DFT results

Compound & Symmetry & Method & Remark & Energy of formation [eV/atom] \\
\hline
Ga1 S2 Sb1 Te1 & No. 9 & N12 & doubtful: it includes the strain energy of another functional's geometry & -0.3 \\